Simulation summary

Compound	System	Functional	Result
polar orthorhombic (Pca21) ZrO2	(001) film at +3% biaxial strain, lowest unconstrained path found for polarization reversal in 32 formula units	r²SCAN+rVV10	volume per cation at the transition state 35.64 Å3; computed band gap (at the transition state) 4.49 eV
Ti-substituted Pca2₁ Hf0.5Zr0.5O2, 9.38% of cation sites	fully relaxed, one Zr15Hf14Ti3O64 SQS, uniform switching through the tetragonal P4_2/nmc structure	r²SCAN+rVV10	volume per cation at the transition state 33.44 Å3; computed band gap (at the transition state) 3.60 eV
wurtzite AlN alloyed with Li and Hf at 12.5% and 25% of the cation sites, respectively	fully relaxed, single Al30Hf12Li6N48 SQS	r²SCAN+rVV10	unit-cell volume per cation site 22.90 Å3; unit-cell c/a ratio 1.484; ⟨u⟩ 0.4051
HfO2 in space group Pca2₁ (No. 29)	(111) film at +1% in-plane biaxial strain, single-domain switching, cross-plane oxygen motion through Pbcm	r²SCAN+rVV10	volume per cation at the transition state 32.84 Å3; computed band gap (at the transition state) 4.84 eV
silicon-doped Pca2_1 ZrO2 (6.25% of cation sites) with the dopants filling neighbouring cation planes perpendicular to the polar c axis successively	zero stress, Zr30Si2O64 supercell, homogeneous polarization switching via the tetragonal phase	r²SCAN+rVV10	volume per cation at the transition state 33.88 Å3; computed band gap (at the transition state) 4.37 eV
Gd-substituted AlN in the layered hexagonal phase, kept flat, with Gd at 8.33% cation-site occupancy	epitaxial constraint: wurtzite-phase (0001), biaxial strain +3%, single quasirandom configuration, Al44Gd4N48	r²SCAN+rVV10	unit-cell volume per cation site 20.25 Å3; unit-cell c/a ratio 1.345; σ∥ (mean in-plane stress, tensile positive) -12.1 GPa
titanium-doped tetragonal-phase ZrO2 (P42/nmc), doping level 6.25% of cation sites	epitaxially strained to the (001) plane of the polar phase at -1% biaxial strain, in its own lowest-energy orientation, single Zr30Ti2O64 SQS	r²SCAN+rVV10	unit-cell volume per cation site 33.12 Å3; σ∥ (mean in-plane stress, tensile positive) -3.8 GPa
wurtzite Al0.67Sc0.33N doped with 8.33% La on the cation sites	+3% biaxially strained (0001) film, disorder represented by a single Al28Sc16La4N48 SQS, concerted polarization flip through the flat-layered hexagonal structure	r²SCAN+rVV10	volume per cation at the transition state 23.12 Å3; transition-state c/a ratio 1.324; computed band gap (at the transition state) 1.48 eV